monoclinic CrSi<sub>3</sub> [P2<sub>1</sub>/m, monoclinic] by DFT (r2SCAN) => ρ 4.05 g/cm³, energy above the convex hull of competing phases 92 meV/atom, cohesive energy of the solid 4.48 eV/atom, N(E<sub>F</sub>) 0.05 per eV per atom
hexagonal YAlCO(20-21) surface [P6<sub>3</sub>mc, hexagonal] by DFT (r2SCAN) (remark: may be polar) => surface energy 1.72 J m-2
trigonal FeAlSb [P3m1, trigonal] by r2SCAN+rVV10 (remark: the magnetic order is undecided) => magnetic moment per atom 0.83 μB per atom
CuB2O4 [I-42d, no. 122] by a test of r2SCAN+U's magnetic order (no splitting calculated) (remark: not an altermagnet, but too close in energy to one to be ranked) => average altermagnetic spin splitting (HSE06) 0.000 eV
cubic TaNb<sub>3</sub>Mn<sub>8</sub>Sn<sub>4</sub> [Pm-3m, cubic] by DFT (r2SCAN) => bulk modulus B<sub>0</sub> 118 GPa
cubic LaNi<sub>3</sub>Tc<sub>4</sub>O<sub>12</sub> [Im-3, cubic] by DFT (r2SCAN) => magnetic moment per atom 0.00 μB per atom
monoclinic ErYO<sub>2</sub>(SeO<sub>4</sub>) [P2<sub>1</sub>/m, monoclinic] by r2SCAN+rVV10 => average volume per atom 12.8 Å³ per atom
wurtzite MgSe, NM calculation by r2SCAN+rVV10 => enthalpy of formation -1.45 eV/atom; vs lab value: MgSe (NaCl type (B1), Fm-3m): formation enthalpy = -272 kJ/mol (298 K)
Ba2(AsO4)F [P21/c] by r2SCAN+rVV10 => enthalpy of formation -2.85 eV/atom
rhombohedral Rh<sub>2</sub>SbTe<sub>6</sub> [R-3, rhombohedral], NM calculation by r2SCAN+rVV10 => enthalpy of formation -0.35 eV/atom
tetragonal Mg<sub>3</sub>NiO<sub>4</sub> [I4/mmm, tetragonal] by DFT (PBEsol) => ρ 4.43 g/cm³, energy above the convex hull of competing phases 49 meV/atom
orthorhombic Zn<sub>3</sub>MnVN<sub>4</sub> [Cmc2<sub>1</sub>, orthorhombic] by DFT (r2SCAN) => ρ 5.59 g/cm³, cohesive energy of the solid 3.96 eV/atom, N(E<sub>F</sub>) 0.115 per eV per atom